DFT results

At the DD-PBE0 on HSE06 geometries level, Os substituting for Hf (Os_Hf) in baddeleyite-type HfO2 (charge -1, spin 1/2, about C1 symmetry, nucleus: Hf with 7 O at 2.03 to 2.26 Å, 3.33 Å from the atom with the most spin) (remark: hardly checked against measurements for such a metal; the isotropic part lacks core polarization) shows an isotropic component of the ¹⁷⁷Hf hyperfine tensor of 13.4 MHz and a ¹⁷⁷Hf dipolar HFC A_dip (A∥ = A_iso + 2A_dip) of 0.58 MHz.